DFT results

1. tetragonal Pt5Sn2 (P4/mmm): rev-vdW-DF2 (remark: doubtful: it includes the strain energy of another functional's geometry) E_form -0.17 eV/atom
2. tetragonal TaNi4P2 (P42/mnm): MACE-MPA-0 (machine-learned potential) E_form -0.58 eV/atom
3. trigonal ZrNbCAs (P-3m1): HSE06 (remark: doubtful: it includes the strain energy of another functional's geometry) E_form -1.02 eV/atom
4. EuIn2Ir4Ge4 (I-42m): SevenNet-0 (machine-learned potential) E_form -0.50 eV/atom
5. monoclinic Ag4In2SbAsSe8 (Cm): r²SCAN E_form -0.28 eV/atom
6. V5Te4 (I4/m): BEEF-vdW (remark: doubtful: it includes the strain energy of another functional's geometry) E_form -0.17 eV/atom
7. rhombohedral Sb2STe2 (R-3m): r2SCAN+D3(BJ) E_form -0.21 eV/atom
8. triclinic Mo2RuTe4 (P-1): r²SCAN E_form -0.38 eV/atom